Computed values

[r²SCAN+rVV10] orthorhombic potassium bismuth technetium oxide KBiTc2O6 in Pmn2_1, No. 31: formation energy = -1.66 eV per atom
[r²SCAN+rVV10] orthorhombic AuO6SbZn2 in Cccm, No. 66: formation energy = -1.25 eV per atom
[HSEsol] caesium silver antimony chloride double perovskite in Fm-3m, No. 225: formation energy = -1.41 eV per atom
[r²SCAN+U] monoclinic lanthanum manganese hafnium oxide LaMnHfO5 in Pc, No. 7: formation energy = -3.28 eV per atom
[r²SCAN] cubic sodium lanthanum osmium oxide NaLa2Os3O11 in Pn-3, No. 201: formation energy = -1.99 eV per atom
[r²SCAN] trigonal scandium molybdenum nitride ScMo2N3 in P3m1, No. 156: formation energy = -1.05 eV per atom
[r²SCAN] monoclinic zinc gallium titanium oxide ZnGa2TiO6 in P2_1/c, No. 14: formation energy = -2.34 eV per atom
[r²SCAN+U] ZnNi2GeO5 in R-3m: formation energy = -1.59 eV per atom
[r²SCAN] monoclinic intermetallic V3In2Sn5 in C2/m, No. 12: formation energy = -0.04 eV per atom
[r²SCAN+rVV10] cubic lithium hydride (LiH) in F-43m, No. 216: formation energy = -0.42 eV per atom; vs lab value: LiH (Fm-3m): formation enthalpy -0.4692 eV/atom (298.15 K)
[r²SCAN] Ba3Si2B6O16 in P-1: formation energy = -2.97 eV per atom
[r²SCAN] tetragonal hafnium platinum silicide Hf4PtSi5 in P4/m, No. 83: formation energy = -0.65 eV per atom